{"formula": "MgMo2Si2", "sg": "P4/mbm", "case": "Ti substituting for Mo, 1 in 12", "xc": "LDA", "DOS near EF (about ±0.4 eV) [states/eV per atom]": 0.287}
{"formula": "bcc elemental tantalum", "case": "substitutional Y, dopant: Y, 6.25%", "xc": "r²SCAN", "DOS near EF (about ±0.4 eV) [states/eV per atom]": 1.278}
{"formula": "Fe6GaAl", "sg": "#123", "case": "Ni dopant on a Fe site (next to 4 Al and 8 Fe), dopant: Ni, 16.7%", "xc": "r²SCAN", "DOS near EF (about ±0.4 eV) [states/eV per atom]": 0.511, "spin polarization near EF [%]": -40.12, "cell spin magnetic moment [μB]": 12.91, "maximum local spin moment [μB]": 2.701}
{"formula": "Hf3TiTe8", "sg": "#166", "xc": "rVV10", "DOS near EF (about ±0.4 eV) [states/eV per atom]": 0.370, "Voigt–Reuss–Hill shear modulus [GPa]": 12.69, "polycrystalline Young's modulus (Hill) [GPa]": 33.11, "single-crystal elastic constant C11 [GPa]": 69.22, "single-crystal elastic constant C12 [GPa]": 16.67, "single-crystal elastic constant C13 [GPa]": 13.80}
{"formula": "Pt7Ge", "sg": "#225", "case": "neutral Pt on the Ge site, 32-atom supercell", "xc": "MS1", "DOS near EF (about ±0.4 eV) [states/eV per atom]": 1.148}
{"formula": "Fe3Co4NiB4", "sg": "#8", "xc": "r2SCAN+rVV10", "DOS near EF (about ±0.4 eV) [states/eV per atom]": 0.539, "spin polarization near EF [%]": -54.91, "maximum local spin moment [μB]": 2.665}
{"formula": "Y2NiN2", "sg": "#139", "xc": "TM", "DOS near EF (about ±0.4 eV) [states/eV per atom]": 0.325}
{"formula": "Ca2ScPt7P3", "sg": "I-4m2", "xc": "LDA", "DOS near EF (about ±0.4 eV) [states/eV per atom]": 0.324}
{"formula": "AuSn3Sb2", "sg": "#139", "xc": "HISS", "DOS near EF (about ±0.4 eV) [states/eV per atom]": 0.374}
{"formula": "CaZn4Ge3", "sg": "#123", "case": "neutral O interstitial defect, 32-atom supercell", "xc": "LDA", "remark": "doubtful", "DOS near EF (about ±0.4 eV) [states/eV per atom]": 0.203}
{"formula": "ScPtGe", "sg": "#62", "case": "neutral Pt on the Ge site, 24-atom supercell", "xc": "HSE06", "DOS near EF (about ±0.4 eV) [states/eV per atom]": 0.361}
{"formula": "Zn3Al2Si3N8", "sg": "#6", "case": "C dopant on a N site (site 7 of 8), dopant: C, 12.5%", "xc": "GGA-PBEsol", "DOS near EF (about ±0.4 eV) [states/eV per atom]": 0.124}
{"formula": "ScZrPd6", "sg": "P4/mmm", "case": "Hf substituting for Zr, 1 in 4", "xc": "OFR2", "remark": "doubtful", "DOS near EF (about ±0.4 eV) [states/eV per atom]": 0.367}
{"formula": "Cu2ZnSnO4", "sg": "#25", "case": "Al dopant on a Zn site, 1 in every 4 substituted", "xc": "r²SCAN", "DOS near EF (about ±0.4 eV) [states/eV per atom]": 0.133, "spin polarization near EF [%]": -55.52, "cell spin magnetic moment [μB]": 3.003, "maximum local spin moment [μB]": 0.628}
{"formula": "LiNi2P2", "sg": "#139", "case": "Cd dopant on a Li site, 1 in every 5 substituted", "xc": "GGA-PBEsol", "DOS near EF (about ±0.4 eV) [states/eV per atom]": 0.488}
{"formula": "MoNiAs", "sg": "#189", "xc": "SG4", "DOS near EF (about ±0.4 eV) [states/eV per atom]": 0.721}
{"formula": "La2Pt3SnSi4", "sg": "#21", "case": "Ga dopant on a Si site (site 2 of 3), 1 in every 12 substituted", "xc": "GGA-PBEsol", "DOS near EF (about ±0.4 eV) [states/eV per atom]": 0.325}
{"formula": "FePd8Cu2", "sg": "#12", "xc": "r2SCAN+rVV10", "DOS near EF (about ±0.4 eV) [states/eV per atom]": 0.807, "spin polarization near EF [%]": -29.35, "maximum local spin moment [μB]": 3.629}
{"formula": "AgRa2ReS6", "sg": "#225", "xc": "GGA-PBEsol", "DOS near EF (about ±0.4 eV) [states/eV per atom]": 0.745}
{"formula": "MgLaRu", "sg": "#157", "xc": "rev-vdW-DF2", "DOS near EF (about ±0.4 eV) [states/eV per atom]": 0.624}
{"formula": "SrMgGaGe2", "sg": "I-4m2", "case": "neutral Ge vacancy, 25-atom cell", "xc": "GGA-PBEsol", "DOS near EF (about ±0.4 eV) [states/eV per atom]": 0.293}
{"formula": "D03 Fe3Ge", "case": "Ag dopant on a Fe site (next to 4 Fe and 4 Ge), dopant: Ag, 4.17%", "xc": "GGA-PBEsol", "DOS near EF (about ±0.4 eV) [states/eV per atom]": 0.821, "spin polarization near EF [%]": -5.17, "cell spin magnetic moment [μB]": 40.68, "maximum local spin moment [μB]": 2.570}
{"formula": "delta-Pd2Al3", "case": "Ge dopant on an Al site (11-fold site), 1 in every 27 substituted", "xc": "GGA-PBEsol", "DOS near EF (about ±0.4 eV) [states/eV per atom]": 0.240}
{"formula": "nickel cobalt oxide", "sg": "#74", "case": "neutral Ni on the Co site (6-fold site), 28-atom supercell", "xc": "optPBE-vdW", "remark": "doubtful", "DOS near EF (about ±0.4 eV) [states/eV per atom]": 0.467, "spin polarization near EF [%]": -70.61, "cell spin magnetic moment [μB]": 7, "maximum local spin moment [μB]": 2.359}
{"formula": "NbWSi2C4", "sg": "#156", "case": "neutral vacancy on the W sublattice, 32-atom supercell", "xc": "vdW-DF-C09", "DOS near EF (about ±0.4 eV) [states/eV per atom]": 0.299}
{"formula": "PdAu4In2", "sg": "#65", "case": "neutral Pd on the In site, 28-atom supercell", "xc": "HSE06", "DOS near EF (about ±0.4 eV) [states/eV per atom]": 0.296}
{"formula": "TaW3SSe7", "sg": "#6", "case": "neutral vacancy on the Se sublattice (site 1 of 7), 24-atom supercell", "xc": "HSE06", "DOS near EF (about ±0.4 eV) [states/eV per atom]": 0.243}
{"formula": "SrMg2InSn", "sg": "I4mm", "case": "Na substituting for Sr, 1 in 9", "xc": "GGA-PBEsol", "DOS near EF (about ±0.4 eV) [states/eV per atom]": 0.280}
{"formula": "Sc4Ru2GaSn", "sg": "R-3m", "case": "Cd substituting for Ga, 1 in 4", "xc": "GGA-PBEsol", "DOS near EF (about ±0.4 eV) [states/eV per atom]": 0.519}
{"formula": "Ti5NbCN5", "sg": "P3m1", "case": "neutral N vacancy (site 5 of 5), 48-atom cell", "xc": "HSE06", "remark": "doubtful: the k-mesh, or the interpolation on it, may be too coarse", "DOS near EF (about ±0.4 eV) [states/eV per atom]": 0.310}
{"formula": "dichromium boride", "sg": "#140", "case": "Te dopant on a B site, 1 in every 8 substituted", "xc": "HSE06", "DOS near EF (about ±0.4 eV) [states/eV per atom]": 0.453}
{"formula": "NbCr2Pd9", "sg": "#123", "case": "neutral vacancy on the Pd sublattice (site 3 of 4), 48-atom supercell", "xc": "EV93", "DOS near EF (about ±0.4 eV) [states/eV per atom]": 0.850, "spin polarization near EF [%]": 51.62, "cell spin magnetic moment [μB]": 25.79, "maximum local spin moment [μB]": 3.257}